{"formula": "cubic nickel monoaluminide (NiAl)", "sg": "Pm-3m", "case": "randomly distributed substitutional Ag on Al sites, 6% of Al sites, equivalent to 2.8 per 100 total lattice sites, no thermal vibrations, isotropic average", "xc": "PBEsol + Kubo-Greenwood", "electrical resistivity in the T → 0 limit [μΩ·cm]": 5.6, "concentration-normalised residual resistivity of the defects [μΩ cm per % of sites]": 2.0}
{"formula": "cubic rhodium metal (Rh)", "sg": "Fm-3m", "case": "randomly distributed substitutional Hf on Rh sites, defect-to-lattice-site ratio 2.9:100, frozen ions, orientationally averaged", "xc": "PBEsol + Kubo-Greenwood", "electrical resistivity in the T → 0 limit [μΩ·cm]": 8.5, "concentration-normalised residual resistivity of the defects [μΩ cm per % of sites]": 2.9}